According to r2SCAN, missing oxygen atom in amorphous In-Ga oxide with an In-to-Ga atomic ratio of 1:1 (mean of O bonded to 1 In and 3 Ga) (remark: a learned potential made the glass; not checked against measurements) has a ΔE relative to the O-site average, q = +2 of -0.23 eV.
At the r2SCAN level, interstitial hydrogen in amorphous indium gallium zinc oxide (In:Ga:Zn = 4:2:3) (mean of O bonded to 1 In and 3 Zn) (remark: a learned potential made the glass; not checked against measurements) shows a ΔE relative to the O-site average, q = +1 of -0.08 eV.
According to r2SCAN, an O vacancy in amorphous In-Zn oxide (In:Zn = 1:5) (mean over O sites bonded to 4 Zn) (remark: a learned potential made the glass; not checked against measurements) has a ΔE relative to the O-site average, q = +2 of -0.04 eV.
According to r2SCAN, interstitial H in amorphous In-Zn-O with an In/Zn atomic ratio of 1/1 (avg. over O positions bonded to 4 Zn) (remark: a learned potential made the glass; not checked against measurements) has a ΔE relative to the O-site average, q = +1 of 0.00 eV.